Simulation summary

When AlBP$_2$ in R3m, No. 160 is calculated with DFT (r2SCAN), the atomic volume is 16.0 A^3/atom.

When Ti$_3$TaC$_2$As$_2$ in P3m1, No. 156 is calculated with DFT (r2SCAN), the phonon-induced electrical resistivity parallel to the basal plane at 300 K is 46.59 micro-ohm cm, the c-axis resistivity due to electron-phonon scattering at 300 K is 53.97 micro-ohm cm, the electron-phonon coupling constant λ is 0.533 and the electron mean free path at 300 K is 3.821 nm.